Computed values

ordered CuAlS0.5Te1.5 [C2], chlorine replacing sulfur (Cl(S)), 1 in 4
functional: HSE06
remark: doubtful
total spin magnetic moment of the cell: 0.500 μB
maximum local spin moment: 0.060 μB

Al1 Nb1 W2 [Immm]
functional: HSE06
volume: 16 Å³ per atom

Al1 Ir4 La2 Sn3 [P-4m2], neutral antisite aluminum on the iridium sublattice (Al(Ir)) (site 3 of 3), 30-atom cell, from the pure elements
functional: OFR2
remark: doubtful: it includes the strain energy of another functional's geometry
formation enthalpy: 0.7 eV

pseudo-hollandite TlCr5Se8, neutral vacant selenium site (Va(Se)) (site 4 of 4), 28-atom cell, from the pure elements
functional: SCAN+rVV10
remark: doubtful: it includes the strain energy of another functional's geometry
formation enthalpy: 2.6 eV

Cu1 Ga1 O4 Sn2 (100) [C2/m], 16.9 Å film
functional: HSE06
calculated E_gap: 2.0 eV

Al3 O6 Y1, film, in (100) orientation,, about 10 Å thick (on the ordered crystal's own axes)
functional: HISS
calculated E_gap: 4.9 eV

Bi1 Br6 K1 Na2 [R3], lithium replacing sodium (Li(Na)) (site 2 of 2), 1 in 6
functional: PBEsol
substitutional energy: 0.1 eV

InAlBP3 [Pmn21], Sn substituting for In, 1 in 4
functional: MACE-MPA-0+D3(BJ) (machine-learned potential)
substitutional energy: 0.1 eV

As8 Te3 [C2/m], neutral vacant arsenic site (Va(As)) (site 4 of 4), 33-atom cell, Te-rich
functional: r²SCAN+D3(BJ)
formation enthalpy: 1.7 eV

Ba3 Mg2 Zn1 [P4/mmm]
functional: HSE06
DOS within ~0.4 eV of EF: 0.782 states/eV per atom

Ca1 Ge1 P1 Rh2 (100) [I4mm], 10.1 Å film
functional: rVV10
remark: doubtful: it includes the strain energy of another functional's geometry
surface formation energy: 1.4 J m⁻²

Cd4 Mg1 Te7 Zn2 [Imm2]
functional: SCAN0
calculated largest gap near EF: 2.522 eV
calculated gap between the highest occupied and lowest unoccupied levels: 2.522 eV

Ba1 Bi2 Sn1 (010) [Cmcm], 12.3 Å film
functional: r²SCAN
average nearest-neighbor distance ⟨dNN⟩: 3.250 Å
slab thickness between the outermost nuclei: 10.39 Å
minimum nearest-neighbour distance: 2.999 Å

Rh3 W1 [P63/mmc], cobalt replacing rhodium (Co(Rh)), 1 in 18
functional: r²SCAN
remark: doubtful
total spin magnetic moment of the cell: 2.443 μB
maximum local spin moment: 1.659 μB

ordered Hg0.5Zn0.5S (010) [Pmn21], 8.0 Å film
functional: PBEsol
surface formation energy: 0.3 J m⁻²

Pd8 Pt1 Te6 [Pm], middle pair
functional: OFR2
remark: doubtful: it includes the strain energy of another functional's geometry
pairwise interaction energy ΔE_int (positive = repulsive): -0.006 eV

RhCo [P2/m], (001) surface, 18.9 Å film
functional: PBEsol
E_vac − EF: 5.1 eV

Bi4 Se1 Y5 (100) [I4/m], 14.5 Å film
functional: HSE06
remark: doubtful: it includes the strain energy of another functional's geometry
surface formation energy: 0.7 J m⁻²

Co3 Cr1 (111) [Pm-3m], 6.0 Å film
functional: PBEsol
remark: doubtful
E_vac − EF: 5.2 eV

β-BeO, platinum replacing beryllium (Pt(Be)), 1 in 32
functional: LDA
total spin magnetic moment of the cell: 1.999 μB
maximum local spin moment: 1.185 μB

Ba3 O7 Sc2 [I4/mmm], neutral vacant barium site (Va(Ba)) (12-fold site), 24-atom cell
functional: PBEsol
DOS within ~0.4 eV of EF: 1.125 states/eV per atom

C1 Co4 Fe2 Ge2, film, in (101) orientation,, about 12 Å thick ({111} on the underlying cubic axes), with Ir for the outermost Co
functional: PBEsol
DOS within ~0.2 eV of EF: 0.881 states/eV per atom
spin polarization around the Fermi energy: -12.96 %
maximum local spin moment: 2.119 μB

ordered Sn0.25Ge0.75Se0.125S0.375Te0.5 [Pm]
functional: PBEsol
SnGe3Se2Te2–SnGe3S2Te2 mixing energy (R3m endmembers as reference): 7.545 meV per atom

6H-Ba4Ta2O9 [P63/m], lead replacing tantalum (Pb(Ta)), 1 in 4
functional: r²SCAN
cell length a: 6.129 Å
cell parameter along the c axis: 16.71 Å
⟨d⟩ from the doped site to its 3 NNs: 2.089 Å
per-atom volume change ΔV/V0: 2.216 %

Ag1 In1 Se2 [R-3m], cadmium replacing silver (Cd(Ag)), 1 in 7
functional: optB88-vdW
remark: doubtful: it includes the strain energy of another functional's geometry
substitutional energy: -1.0 eV

Co11 Cu3 [P-6m2]
functional: EAM (force field)
Hill-averaged shear modulus GH: 64.31 GPa
Young's modulus (Voigt–Reuss–Hill average): 170.9 GPa
second-order elastic constant C11: 252.4 GPa
second-order elastic constant C12: 141.6 GPa
second-order elastic constant C13: 99.26 GPa
second-order elastic constant C33: 315.1 GPa

As1 Cu3 S4 [P-43m], iron replacing copper (Fe(Cu)), 1 in 12
functional: r²SCAN
substitutional energy: -0.3 eV

Y3Ir7B2 [C2/m], neutral B vacancy, 36-atom cell
functional: r²SCAN+SOC
DOS within ~0.4 eV of EF: 0.743 states/eV per atom

As5 Ga3 In3 P1 [R3]
functional: HSE06
photon energy at which the absorption coefficient reaches 10 μm⁻¹: 2.446 eV
reflectance at 589 nm: 30.95 %
optical constant n at 589 nm: 3.490
589 nm extinction coefficient: 0.239
optical constant n at 193 nm: 1.697
193 nm extinction coefficient: 2.795

Mo2 Se4 Te2 Zr1, neutral vacant tellurium site (Va(Te)) (next to 1 Mo and 2 Zr) in a sheet, 27-atom cell, from the pure elements
functional: LDA
remark: doubtful: it includes the strain energy of another functional's geometry
formation enthalpy: 1.7 eV

Cs1 S2 Yb1 (11-20) [R-3m], 4.0 Å film
functional: r²SCAN
remark: 4f levels left out
ionization energy: 5.2 eV

Br3 Fr1 Rb2 (10-10) [P-3m1], 8.6 Å film
functional: r²SCAN
surface formation energy: 0.3 J m⁻²